Calculated properties

gaseous BrCl, name: bromine monochloride
functional: G0W0@ωB97X-D3(BJ)//ωB97X-D3(BJ)
remark: not checked against measurements
vertical ionization energy from occupied level 4 (counted from the HOMO, degenerate levels as one): 23.8 eV
vertical ionization energy from occupied level 5 (counted from the HOMO, degenerate levels as one): 27.7 eV